[HISS] CoNi₂V₃ [P4/mmm, tetragonal], (101) face, 9.8 Å thin film: density of states within about 0.2 eV of the Fermi energy = 0.543 states/eV per atom